DFT results

Calculations on the reaction O-Cu(hfac)* + H2 → O-CuH* + Hhfac (co-reactant's ligand exchange; following O-H* + Cu(hfac)2 → O-Cu(hfac)* + Hhfac; the grafted Cu is bonded to one O of the surface) on OH-terminated α-cristobalite SiO₂(101), 4.9 single SiOH/nm² (1.63 nm² simulation cell) with transition-state theory on RPBE//r²SCAN+rVV10 (remark: r2SCAN+rVV10 missed its lab check on barriers) yield a log10 of the gas-surface reaction rate in s⁻¹ per free site at a reactant gas pressure of 1 Torr and 100 °C of -11.9, a log10 of the gas-surface reaction rate in s⁻¹ per free site at a reactant gas pressure of 1 Torr and 200 °C of -8.6, a log10 of the gas-surface reaction rate in s⁻¹ per free site at a reactant gas pressure of 1 Torr and 300 °C of -6.4 and a log10 of the gas-surface reaction rate in s⁻¹ per free site at a reactant gas pressure of 1 Torr and 400 °C of -4.9.